First-principles data

- Hf<sub>2</sub>Cu<sub>2</sub>SnSiAs<sub>2</sub> (P-4m2, No. 115): DFT-r2SCAN density of states within about 0.2 eV of the Fermi energy 0.146 states/eV per atom, isotropic shear modulus μ (Hill approximation) 69.82 GPa, Young's modulus (Voigt–Reuss–Hill average) 176.7 GPa, elastic modulus C<sub>11</sub> 235.1 GPa, elastic modulus C<sub>12</sub> 85.73 GPa, elastic modulus C<sub>13</sub> 80.86 GPa
- Sc<sub>5</sub>In<sub>2</sub>N<sub>7</sub> (C2/m, No. 12), C2/m ordering, 38% unlike pairs: DFT (LDA) calculated energy band gap 0.80 eV
- ScCu<sub>2</sub>O<sub>4</sub> (I4<sub>1</sub>/a, No. 88): MACE-MPA-0 (machine-learned potential) B<sub>0</sub> 168 GPa
- SrPtF<sub>6</sub> (Fm-3m, No. 225), under biaxial strain of +3% in the (001) plane: DSH calculated minimum direct band gap 9.244 eV
- In<sub>4</sub>BNP<sub>4</sub> (R3m, No. 160): N12 volume per atom 20.2 A^3/atom
- PbCrF<sub>4</sub> (C2/m, No. 12): DFT-r2SCAN average Cr-site bond length (4 nearest neighbors) 1.972 Å
- Hf<sub>2</sub>NbS<sub>5</sub>Te (Cm, No. 8), uniaxial strain ε = -0.5% along [100]: v2-sregTM density of states within about 0.2 eV of the Fermi energy 0.390 states/eV per atom
- HgPbS (P3m1, No. 156): HSE06+BSE 50th-percentile optical transition energy 2.773 eV
- δ-Pd<sub>2</sub>Al<sub>3</sub>, uniaxial strain ε = +2% along [1-100]: DFT-PBEsol density of states within about 0.2 eV of the Fermi energy 0.235 states/eV per atom, ΔE vs. the undeformed cell 3.221 meV atom⁻¹, uniaxial stress (tension positive) 3.271 GPa
- IrAgPtNiAl<sub>4</sub> (Pmmm, No. 47): HSE12s calculated energy band gap 0.00 eV
- MgSn2P2 (R-3m): DFT-PBEsol volume per atom 21.8 A^3/atom
- AuGaS2 (I-42d): rSCAN calculated minimum direct band gap 0.390 eV